{"formula": "ordered Zr0.5Ti0.5N", "sg": "R-3m", "case": "-1.2% (0001) biaxial strain", "xc": "PBE", "electronic density of states near the Fermi level (within about 0.2 eV) [states/eV per atom]": 0.398, "E(ε) − E(0) [meV/atom]": 4.420, "mean biaxial stress (tension positive) [GPa]": -5.457}